First-principles data

Crystal & Space group & Functional & Result \\
\hline
Y2Zn2Cu & C2/m & r²SCAN & lowest optical phonon frequency at Γ (imaginary shown as negative) 69.86 cm-1 \\
tetragonal Al₄GeRhSc & P4/mmm & MS0 & density of electronic states g(E) within roughly 0.2 eV on either side of the Fermi level 0.365 states/eV per atom \\